DFT results

## Ba7Ti32TeO72 (Amm2)
r²SCAN results
density: 4.48 g/cm³
energy above competing phases: 19 meV/atom
cohesive energy: 6.61 eV/atom

## orthorhombic bismuth triborate
r²SCAN results
density: 6.34 g/cm³
energy above competing phases: -18 meV/atom
cohesive energy: 6.10 eV/atom
experiment: BiB3O6 (C2): density = 4.9 g/cm³

## HgCrO4 (Pnma)
r²SCAN results
density: 5.80 g/cm³
energy above competing phases: 23 meV/atom
cohesive energy: 3.85 eV/atom
experiment: HgCrO4 (monoclinic): density = 6.06 g/cm³ (298 K)

## tetragonal lanthanum copper antimonide La4CuSb4 (P42/nmc)
r²SCAN results
density: 6.42 g/cm³
energy above competing phases: 38 meV/atom
cohesive energy: 4.63 eV/atom
states at Fermi level: 0.29 per eV per atom

## LaFe2AsN (Cmcm)
r²SCAN results
density: 7.29 g/cm³
energy above competing phases: 3 meV/atom
cohesive energy: 4.98 eV/atom
states at Fermi level: 0.31 per eV per atom

## orthorhombic yttrium zirconium vanadium nitride YZr2V3N3 (Pmm2)
r²SCAN results
density: 6.37 g/cm³
cohesive energy: 6.14 eV/atom
states at Fermi level: 0.42 per eV per atom

## monoclinic magnesium niobium oxide MgNb2O4 (Pm)
r²SCAN results
density: 5.81 g/cm³
cohesive energy: 6.44 eV/atom

## monoclinic Sn2SiS4 (P21/c)
r²SCAN+rVV10 results
density: 3.75 g/cm³
energy above competing phases: 12 meV/atom
cohesive energy: 4.05 eV/atom
experiment: density = 3.869 g/cm³ (monoclinic, X-ray density)

## monoclinic niobium vanadium oxide Nb3VO10 (C2/c)
r²SCAN results
density: 4.26 g/cm³
cohesive energy: 6.51 eV/atom

## rhombohedral silver molybdenum oxide Ag3Mo2O8 (R-3m)
r²SCAN results
density: 5.57 g/cm³
energy above competing phases: 48 meV/atom
cohesive energy: 4.61 eV/atom
states at Fermi level: 0.26 per eV per atom

## LuThMn18Co20 (I4/m)
r²SCAN results
density: 8.75 g/cm³
energy above competing phases: 92 meV/atom
cohesive energy: 4.17 eV/atom
states at Fermi level: 0.63 per eV per atom

## monoclinic RbTh2As3O12 (C2/c)
PBEsol results
density: 6.09 g/cm³

## monoclinic Sn3As2O (Cm)
r²SCAN results
density: 6.12 g/cm³
energy above competing phases: 197 meV/atom
cohesive energy: 3.38 eV/atom
states at Fermi level: 0.26 per eV per atom

## Nb5Sn4 (I4/m)
LDA results
density: 8.75 g/cm³
energy above competing phases: 161 meV/atom
states at Fermi level: 0.52 per eV per atom

## Ni5AlPb2 (I4/mmm)
r²SCAN results
density: 9.47 g/cm³
cohesive energy: 4.16 eV/atom
states at Fermi level: 0.544 per eV per atom

## tetragonal Li-Co-Ga compound Li2Co2Ga3 (I4/mmm)
PBEsol results
density: 6.21 g/cm³
energy above competing phases: 38 meV/atom
states at Fermi level: 0.49 per eV per atom